DFT results

When a neutral vacant I site (site 2 of 2) in a sheet of I2Zr (36 atoms/cell) is calculated with vdW-DF2, the ionisation energy is 4.17 eV.
We ran PBEsol on the (11-20) surface plane of AgBa2LiP2 [P-6m2] (d_slab = 6.7 Å) and found that its ionisation energy is 2.90 eV.
When the (010) surface of Ga4N3As [Cm] (6.7 Å film) is calculated with HSEsol, the ionisation energy is 5.78 eV.
When a neutral Te vacancy (site 2 of 2) in a sheet of SiTe2 (24-atom cell) is calculated with PBEsol (remark: doubtful: it relaxed to a cell whose proportions differ from the given one's by over 8%), the ionisation energy is 4.96 eV.
When the (11-20) surface plane of Al2As4BIn [R3m] (d_slab = 3.9 Å) is calculated with HSE12, the ionisation energy is 5.88 eV.
We ran HISS+SOC on a (110)-oriented film of Al2AsP (ca. 8 Å thick, outermost arsenic exchanged for nitrogen) and found that its ionisation energy is 5.76 eV.
When the (101) surface plane of Ruddlesden-Popper Fe2O6Sr3 (d_slab = 7.5 Å) is calculated with HSEsol (remark: not the ground state; doubtful: this k-mesh is coarse for a metal), the ionisation energy is 4.69 eV.
When the (110) surface plane of H6KRhSr [F-43m] (d_slab = 10.8 Å) is calculated with HSE06, the ionisation energy is 5.91 eV.
When a 2D sheet of MnPt2Se6 [C2/m] (2L) is calculated with HSE06, the ionisation energy is 5.55 eV.
We ran TASK on a 2D sheet of AsCoO4 [C2/m] (4L) and found that its ionisation energy is 7.55 eV.
We ran PBEsol on the (100) surface plane of I5KNa4 [Immm] (d_slab = 9.2 Å) and found that its ionisation energy is 5.58 eV.
When a 2D sheet of SSeTe2Zr2 [Pm] (4L) is calculated with HSE06+D3(BJ), the ionisation energy is 5.07 eV.
We ran PBEsol on the (010) surface plane of MgO2Zn [Pmc2_1] (d_slab = 5.6 Å) and found that its ionisation energy is 5.48 eV.
We ran optB88-vdW on the (10-10) surface plane of KRhSe2 [P-3m1] (d_slab = 13.2 Å) and found that its ionisation energy is 3.65 eV.
We ran HSE06 on the (010) surface of Rb2ZrCl4Br2 [C2/m] (3.6 Å film) and found that its ionisation energy is 7.62 eV.
When the (11-20) surface of MgPb2S2Se [P3m1] (10.1 Å film) is calculated with PBEsol, the ionisation energy is 4.54 eV.
When the (010) surface plane of Ga2N5Sc3 [Immm] (d_slab = 8.9 Å) is calculated with HISS, the ionisation energy is 4.89 eV.
When the (10-10) surface plane of As2Ga3Sb [P31m] (d_slab = 18.5 Å) is calculated with HSE06, the ionisation energy is 5.00 eV.
When a 2D sheet of Ga2In2S3Se is calculated with r2SCAN (remark: doubtful), the ionisation energy is 6.46 eV.
When the (100) surface plane of GeSnTe2 [Fdd2] (d_slab = 10.8 Å) is calculated with HSE06, the ionisation energy is 4.78 eV.
We ran HSE06 on the (010) surface plane of Mn3NaO6 [C2/m] (d_slab = 12.6 Å) and found that its ionisation energy is 4.85 eV.
When the (001) surface plane of Ge3Sn [Cmcm] (6.3 Å slab, dangling bonds saturated with H) is calculated with vdW-DF3-opt1, the ionisation energy is 4.72 eV.
When the (100) surface plane of AgF6FeK [C2] (d_slab = 5.9 Å) is calculated with r2SCAN, the ionisation energy is 7.68 eV.
We ran LDA on a 2D sheet of CaClSTl [R3m] (2L) (remark: doubtful) and found that its ionisation energy is 7.13 eV.
When the (100) surface of CdHgOSe [Pca21] (10.0 Å film) is calculated with HSE12s+SOC (remark: doubtful: this k-mesh is coarse for a metal), the ionisation energy is 5.92 eV.
We ran PBEsol on the (100) surface of SrMg2Sn2 [P4/nmm] (7.1 Å film) and found that its ionisation energy is 3.03 eV.
When the (001) surface plane of orthorhombic BaCu2Se2 (d_slab = 5.3 Å) is calculated with HSE12s, the ionisation energy is 4.08 eV.
When the (001) surface plane of AuCsTe [Pmma] (d_slab = 21.8 Å) is calculated with PBEsol, the ionisation energy is 3.52 eV.
When the (11-20) surface plane of Fe3Sb2Ti2 [R3m] (d_slab = 10.4 Å) is calculated with HSE06, the ionisation energy is 4.33 eV.
When the (11-20) surface plane of O6Rh2Sr [P-31m] (d_slab = 5.2 Å) is calculated with PBEsol, the ionisation energy is 5.90 eV.
When the (001) surface of Pb2O3 [P21/c] (10.8 Å film) is calculated with HSE06, the ionisation energy is 6.44 eV.
We ran r2SCAN+D3(BJ)-ATM on the (010) surface plane of FO3SeY [P2_1/m] (d_slab = 7.0 Å) and found that its ionisation energy is 6.91 eV.